{"compound": "KPbVO4", "space_group": "Pnma", "system": "neutral O vacancy, in the oxygen-rich limit", "method": "DFT-PBEsol", "formation energy [eV]": 4.66}
{"compound": "Gd3GaO6 (110) surface", "space_group": "Cmc2_1", "method": "the study of adsorption in HSE06 (starting from r²SCAN+U's structures)", "adsorption energy of CO by HSE06 [eV]": -0.26}
{"compound": "In32BP31", "space_group": "P-43m", "method": "r²SCAN+rVV10", "net magnetic moment [μB/atom]": 0.00}
{"compound": "TaSbO5", "space_group": "C2/c", "method": "DFT (r2SCAN)", "shear modulus [GPa]": 114, "Young's modulus [GPa]": 293}
{"compound": "LaTa2Ir2", "space_group": "I4/mmm", "method": "DFT (r2SCAN)", "calculated band gap [eV]": 0.00}
{"compound": "RaIn2P2 (10-10) surface", "space_group": "P6_3/mmc", "method": "DFT (r2SCAN)", "surface energy [J/m2]": 0.57}
{"compound": "Ba8AuSb5", "space_group": "I-4", "method": "r²SCAN+rVV10", "density [g/cm³]": 5.62, "energy above competing phases [meV/atom]": 0, "cohesive energy [eV/atom]": 3.80}
{"compound": "MnHAsO4·H2O", "space_group": "P2_1", "method": "r²SCAN+U+rVV10", "formation energy [eV/atom]": -1.45}
{"compound": "ZnBeSe2", "space_group": "I-42d", "method": "hybrid DFT (HSE06)", "calculated least direct gap [eV]": 3.58, "calculated band gap with spin-orbit coupling [eV]": 3.44}
{"compound": "Cs2Bi4Se7", "space_group": "P21/m", "method": "DFT (r2SCAN)", "net magnetic moment [μB/atom]": 0.00}
{"compound": "Sc5SiS4", "space_group": "I4/m", "method": "DFT-PBEsol", "net magnetic moment [μB/atom]": 0.00}
{"compound": "Ag2AlBS4", "space_group": "I-4", "method": "hybrid DFT (HSE06)", "calculated least direct gap [eV]": 3.41}
{"compound": "Zr6AlO", "space_group": "R-3", "method": "DFT (r2SCAN)", "density [g/cm³]": 6.18, "energy above competing phases [meV/atom]": 89, "cohesive energy [eV/atom]": 5.90, "states at Fermi level [per eV per atom]": 0.87}
{"compound": "Ba3Al2Si3", "space_group": "Cmcm", "method": "DFT (r2SCAN)", "formation energy [eV/atom]": -0.43}
{"compound": "Li12Fe4(HPO4)3(NO3)(PO4)4(OH)", "space_group": "P1", "method": "r²SCAN+U", "volume [Å³/atom]": 9.6}
{"compound": "Ba7CaNb4V4O24", "space_group": "P1", "method": "hybrid DFT (HSE06)", "net magnetic moment [μB/atom]": 0.00}